Simulation summary

| Crystal | System | Method | Remark | d_TS(H–C), reacting atoms [Å] | d_TS(Ru–O), reacting atoms [Å] | d_TS(O–H), reacting atoms [Å] | d_TS(Ru–C), reacting atoms [Å] |
|---|---|---|---|---|---|---|---|
| SiOCH, modeled as methylated amorphous SiO2 with 2.8 Si-CH3 and 1.4 OH per nm² | reaction O-H* + Ru(tmm)(CO)3 → O-Ru(CO)3(tmm·H)* (Ru(tmm)(CO)3 = tricarbonyl(trimethylenemethane)ruthenium) at a full inhibitor layer of (dimethylamino)dimethyl(octyl)silane (bound by SiMe2(nOct)(NMe2) + H* → SiC10H23* + C2H7N; 0.7 per nm²), lateral cell area: 1.45 nm² | r2SCAN+rVV10 | one patch of a glass that a learned potential made; the slab may have a lower form | 1.53 | 2.37 | 1.13 | 3.23 |